Calculated properties

Q: What does PBEsol give for wurtzite-derived beryllium silicon nitride ((001) biaxial strain, ε = +1.5%)?
A: The hole eff. mass (directional harmonic avg.) is 0.724 mₑ, the strain energy is 6.426 meV atom⁻¹ and the mean biaxial stress (tension positive) is 8.154 GPa.

Q: What does PET-OMat-S (machine-learned potential) give for TiRuRhAl (F-43m)?
A: The V/N is 14.1 Å^3/atom.

Q: What does r²SCAN give for Au2HgSiSeTe3 (P1) (remark: doubtful)?
A: The m_e* is 0.30 mₑ.

Q: What does rev-vdW-DF2 give for bromine pentafluoride (Cmc21) (remark: doubtful: two programs disagree under rev-vdW-DF2)?
A: The hole eff. mass (directional harmonic avg.) is 1.987 mₑ.